First-principles data

1. hexagonal Y2Ni2Te(11-20) (#187), 8.0 Å film: DFT (r2SCAN) work function 3.66 eV
2. tetragonal Sc4FeZn3(110) (#123), 6.8 Å film: DFT (r2SCAN) (remark: doubtful) work function 3.89 eV
3. tetragonal Cr3Pd2(110) (#139), 3.9 Å film: hybrid DFT (HSE06) (remark: doubtful: the cells may be in different spin or electronic states, so their differences needn't come from the stated change) work function 4.92 eV
4. trigonal Ti6In2N(10-10) (#164), 10.2 Å film: DFT (LDA) work function 4.33 eV
5. Au4Zn (R-3m), (10-11) surface, 10.0 Å film: r2SCAN+SOC work function 4.84 eV
6. V2Ir3Al (P4/mmm), (110) surface, 5.9 Å film: r2SCAN+SOC work function 4.90 eV
7. ScPt2Zn2Ga2 (R-3m), (0001) surface, 20.7 Å film: r2SCAN+SOC work function 4.10 eV
8. rhombohedral Ca2Pd6Si(0001) (#166), 20.2 Å film: DFT-PBEsol work function 4.56 eV
9. Sc2HfCu, thin film exposing the (110) face, about 9 Å thick (on the ordered crystal's own axes), with Ag for the outermost Cu: HISS work function 3.38 eV
10. tetragonal Th2Pd2In(100) (#127), 7.8 Å film: DFT-PBEsol work function 3.29 eV
11. monoclinic Sc4NS(010) (#12), 8.4 Å film: DFT (r2SCAN) work function 3.07 eV
12. NiAs-type CoSb(11-20), 3.8 Å film: hybrid DFT (HSE06) (remark: doubtful) work function 4.25 eV
13. Au4AgSn, thin film exposing the (010) face, about 13 Å thick (on the ordered crystal's own axes), with In for the outermost Au: sX-LDA work function 3.98 eV
14. trigonal Pt3Ag2(0001) (#164), 11.8 Å film: SOGGA work function 5.94 eV
15. Hf4ZrC5 (I4/m), (110) surface, 10.3 Å film: HSEsol work function 3.85 eV
16. tetragonal TiTe4(110) (#124), 13.7 Å film: mBEEF work function 4.68 eV
17. Pd2NiAu (R-3m), (10-10) surface, 4.8 Å film: PBEsol+SOC work function 5.25 eV
18. tetragonal Rh2CoSn(100) (#139), 8.0 Å film: MS1 work function 4.64 eV
19. orthorhombic Nb6Mo5Rh(001) (#71), 20.3 Å film: DFT-PBEsol work function 4.65 eV
20. SrAg2GaS4, thin film exposing the (100) face, about 10 Å thick (on the ordered crystal's own axes), with Te for the outermost S: mBEEF work function 5.98 eV
21. orthorhombic W2PtPd3(110) (#25), 4.5 Å film: DFT-PBEsol work function 5.10 eV
22. orthorhombic NbNiSi(001) (#62), 14.0 Å film: DFT-PBEsol work function 4.17 eV
23. monoclinic MoVSeTe3 (#12), 2D sheet, 1 layer: rVV10 (remark: doubtful) work function 5.26 eV
24. VNi8 (I4/mmm), (101) surface, 9.4 Å film: DFT (r2SCAN) (remark: doubtful) work function 4.68 eV